First-principles data

r2SCAN gives a pair made of a boron dopant on a carbon site and a gallium dopant on a silicon site (B_C–Ga_Si) in 4H-carborundum (P6₃mc) (4H structure, net charge 0, at the C position with 4 Si atoms 1.89 Å away and the Si position with 4 C atoms 1.89 to 1.90 Å away) (remark: such values missed their lab check) a carbon 1s initial-state chemical shift in binding energy, referenced to the perfect lattice and averaged over the 2 atoms in the lower-valued of 2 distinct sets lying 2.5 Å from the centre of the defect of -0.07 eV, a C 1s BE(defective) − BE(pristine), initial state only, single atom, higher-valued of 2 kinds of site at 2.5 Å from the defect centre of 0.03 eV, a carbon 1s initial-state chemical shift in binding energy, referenced to the perfect lattice and averaged over the 2 atoms in the lower-valued of 2 distinct sets lying 3.9 Å from the centre of the defect of 0.17 eV, a C 1s BE(defective) − BE(pristine), initial state only, single atom, higher-valued of 2 kinds of site at 3.9 Å from the defect centre of 0.32 eV and a ΔEB(C 1s) w.r.t. perfect bulk (initial-state approx., 1 atom, 5.5 Å from defect center) of 0.13 eV.